triclinic C10H6Cl2N2S2 (P-1) by DD-RSH-CAM -> calculated lowest direct bandgap 4.911 eV
orthorhombic C2H6Cl5TaTe (Cmc2_1), sheared by +1.8% between the [010] and [001] axes by revPBE0 -> calculated lowest direct bandgap 3.571 eV
monoclinic C34H24S2 (C2/c) by HSE06+D3(BJ) -> calculated lowest direct bandgap 1.390 eV
orthorhombic Ag2AsOF5 (Imm2) by DFT (PBEsol) -> calculated lowest direct bandgap 1.190 eV